Calculated properties

When Sc5Al2Ge2 (space group Pnma) (no spin) is calculated with r2SCAN+rVV10, the density is 3.83 g/cm³, the cohesive energy is 4.72 eV/atom and the states at Fermi level is 0.707 per eV per atom.
When ScGeTe3 (space group P21/m) is calculated with r2SCANh, the density is 5.40 g/cm³ and the energy above competing phases is 90 meV/atom.
We ran r2SCAN+rVV10 on ilmenite cadmium metastannate (space group R-3) and found that its density is 7.19 g/cm³, its energy above competing phases is 7 meV/atom and its cohesive energy is 4.34 eV/atom. When CdSnO3 (perovskite type, Pnma) is measured, the density is 7.615 g/cm³ (X-ray cell volume).
When Ti16PtSi31 (space group C2) is calculated with r2SCAN, the density is 4.50 g/cm³, the energy above competing phases is 69 meV/atom, the cohesive energy is 5.20 eV/atom and the states at Fermi level is 0.38 per eV per atom.
We ran r2SCAN+rVV10 on MgHg2CdSe4 (space group I-42m) and found that its density is 6.32 g/cm³, its energy above competing phases is 28 meV/atom and its cohesive energy is 2.58 eV/atom.
We ran r2SCAN+U on Mo4O11 (space group Pmc21) and found that its density is 3.99 g/cm³, its energy above competing phases is 9 meV/atom and its states at Fermi level is 0.02 per eV per atom.
When La3AlGe (space group Pmc21) is calculated with PBEsol, the density is 6.03 g/cm³, the energy above competing phases is 43 meV/atom and the states at Fermi level is 0.65 per eV per atom.
We ran r2SCAN+D4 on germanium selenide (GeSe) (space group Cmcm) and found that its density is 4.74 g/cm³ and its states at Fermi level is 0.072 per eV per atom. Experiment gives GeSe (Pnma) a density of 5.6 g/cm³.
We ran r2SCAN+rVV10 on MoSCl (space group F-43m) and found that its density is 4.76 g/cm³, its energy above competing phases is -40 meV/atom and its cohesive energy is 4.60 eV/atom.
We ran r2SCAN on K4Be3O5 (space group C2/c) and found that its density is 2.49 g/cm³, its energy above competing phases is -24 meV/atom and its cohesive energy is 4.62 eV/atom.
When ZnMnF6 (space group R-3) is calculated with r2SCAN+U, the density is 4.16 g/cm³ and the energy above competing phases is -81 meV/atom.
When ScFe10Si2 (space group C2/m) is calculated with r2SCAN, the density is 6.78 g/cm³, the energy above competing phases is 33 meV/atom, the cohesive energy is 4.80 eV/atom and the states at Fermi level is 0.62 per eV per atom.
We ran r2SCAN on Mg2TaIr3 (space group P-3m1) and found that its density is 14.75 g/cm³, its energy above competing phases is -19 meV/atom and its cohesive energy is 6.11 eV/atom.
When MgVO3 (space group Pnma) is calculated with r2SCAN+U, the density is 4.30 g/cm³ and the energy above competing phases is 79 meV/atom.
When HfTa2N (space group P4/nmm) is calculated with LDA, the density is 15.91 g/cm³, the energy above competing phases is 53 meV/atom and the states at Fermi level is 0.57 per eV per atom.
We ran r2SCAN on YZr3O (space group Pm-3m) and found that its density is 6.34 g/cm³, its energy above competing phases is 257 meV/atom, its cohesive energy is 5.84 eV/atom and its states at Fermi level is 0.90 per eV per atom.
We ran r2SCAN on zeta-V4C3 and found that its density is 5.85 g/cm³, its cohesive energy is 6.51 eV/atom and its states at Fermi level is 0.422 per eV per atom.
When CaLa2Zn8 (space group Immm) is calculated with r2SCAN+rVV10, the density is 6.17 g/cm³, the energy above competing phases is 43 meV/atom, the cohesive energy is 2.51 eV/atom and the states at Fermi level is 0.60 per eV per atom.
When Ir3S8 (space group R-3) is calculated with r2SCAN+rVV10, the density is 7.62 g/cm³, the energy above competing phases is -27 meV/atom and the cohesive energy is 4.77 eV/atom.
When Sr2GaSe4 (space group P21/c) is calculated with r2SCAN+rVV10, the density is 4.88 g/cm³, the energy above competing phases is 30 meV/atom and the cohesive energy is 4.14 eV/atom.
When ZnFeCrO4 spinel (space group Imma) is calculated with r2SCAN+rVV10, the density is 5.41 g/cm³, the energy above competing phases is 15 meV/atom and the cohesive energy is 5.10 eV/atom.
We ran r2SCAN on CaLaAuSi3 (space group P6/mmm) and found that its density is 5.82 g/cm³, its energy above competing phases is 23 meV/atom, its cohesive energy is 4.69 eV/atom and its states at Fermi level is 0.38 per eV per atom.
We ran PBEsol on Cu4SiP8 (space group I41/a) and found that its density is 4.26 g/cm³ and its energy above competing phases is 6 meV/atom.
When Ta2Nb (space group Fmmm) is calculated with r2SCAN, the density is 13.95 g/cm³, the energy above competing phases is 8 meV/atom, the cohesive energy is 7.45 eV/atom and the states at Fermi level is 1.29 per eV per atom.
We ran r2SCAN+rVV10 on YSiI (space group P-3m1) and found that its density is 4.92 g/cm³, its energy above competing phases is -11 meV/atom, its cohesive energy is 4.71 eV/atom and its states at Fermi level is 0.26 per eV per atom.
When Y4AgTe (space group Pnma) is calculated with r2SCAN+rVV10, the density is 5.96 g/cm³, the energy above competing phases is 34 meV/atom, the cohesive energy is 4.45 eV/atom and the states at Fermi level is 0.81 per eV per atom.
We ran r2SCAN on half-Heusler MgCuSn and found that its density is 5.83 g/cm³, its energy above competing phases is -34 meV/atom, its cohesive energy is 3.13 eV/atom and its states at Fermi level is 0.32 per eV per atom.
We ran r2SCAN on Mn2NiPtSb2 (space group R3m) and found that its density is 9.08 g/cm³, its energy above competing phases is 11 meV/atom, its cohesive energy is 4.13 eV/atom and its states at Fermi level is 0.31 per eV per atom.
We ran r2SCAN on Ba3Ge4Ta6O26 (space group P-62m) and found that its density is 6.46 g/cm³, its energy above competing phases is 15 meV/atom and its cohesive energy is 6.49 eV/atom.
When YAuSn (space group P63mc) is calculated with r2SCAN+rVV10, the density is 9.66 g/cm³, the energy above competing phases is 37 meV/atom, the cohesive energy is 4.80 eV/atom and the states at Fermi level is 0.12 per eV per atom.
We ran r2SCAN+rVV10 on B2 calcium telluride and found that its density is 4.70 g/cm³, its energy above competing phases is 348 meV/atom and its cohesive energy is 3.94 eV/atom. Measurements on CaTe (B1, Fm-3m) find a density of 4.33 g/cm³. Measurements on CaTe (Fm-3m) find a cohesive energy of 662 kJ/mol (heats of formation).
When LaNiBi2 (space group P4/nmm) is calculated with r2SCAN, the density is 9.70 g/cm³, the energy above competing phases is 33 meV/atom, the cohesive energy is 3.91 eV/atom and the states at Fermi level is 0.73 per eV per atom.